Calculations on Rb2Er2HfTe6 (space group C2/m, no. 12) with r²SCAN+rVV10 yield a hole mass (along b) of 0.29 m_e, a hole mass (along a) of 0.31 m_e and a hole mass (normal to the ab plane) of 8.0 m_e. With r2SCAN meta-GGA, we obtain for Mg3Zr2Pt2 (space group R-3m) an elastic constant (C11) of 163 GPa, an elastic constant (C12) of 87.6 GPa, an elastic constant (C13) of 64.4 GPa, an elastic constant (C33) of 146 GPa, an elastic constant (C44) of 34.8 GPa and an elastic constant (C14) of 11.3 GPa.